{"formula": "β-Si3N4(0001) with 6.0 NH2 and 6.0 NH per nm²", "case": "etch step (*N)SiF3 + HF(g) + H2O(g) → *NH + H2O(g) + SiF4(g) (HF breaking the last Si-N back bond, with H2O as the proton's relay; once the site has reacted with 2 HF; the site also has a dative bond), 1.50 nm² cell", "xc": "r2SCAN+rVV10", "remark": "the reference surface relaxed to a lower form", "bond length of the newly formed N–H bond in the product state [Å]": 1.01}